Simulation summary

monoclinic Sr2As2O2S3 in C2/m by r2SCAN+rVV10 → theoretical energy band gap 1.45 eV
tetragonal Ti4As5 in I4/m by AM05 → theoretical energy band gap 0.00 eV
rhombohedral AuSiAs in R3m, +3% strain along [11-20], no Poisson relaxation by r2SCAN+SOC → theoretical energy band gap 0.84 eV
rhombohedral CsLaTe2 in R3m, +2.4% strain along [11-20], no Poisson relaxation by TASK → theoretical energy band gap 3.01 eV
rhombohedral Sc2PbTiO6 in R3, under biaxial strain of +1.2% in the (0001) plane by r2SCAN → theoretical energy band gap 2.75 eV
fluorite-type SrCl2, -0.8% [110] uniaxial strain by HSE06+D3 → theoretical energy band gap 6.65 eV; vs experiment: unstrained SrCl2 (Fm-3m): band gap = 7.5 eV
hexagonal Zr4InB2Se in P-6m2 by HSE06 → theoretical energy band gap 0.00 eV
15R-SiC in R3m by HSE06 → theoretical energy band gap 2.85 eV; vs experiment: band gap = 3.02 eV (15R, 0 K, indirect)